Calculated properties

When a neutral carbon interstitial (C_i) in orthorhombic tungsten monoboride (28 atoms/cell) is calculated with PBEsol, the max. displacement of host atoms is 0.534 Å. When a 2D sheet of ZnMgI4 (P2/m, No. 10) (2-layer stack) is calculated with PBEsol+D3(BJ), the calculated lowest direct band-gap energy E_dir is 2.437 eV.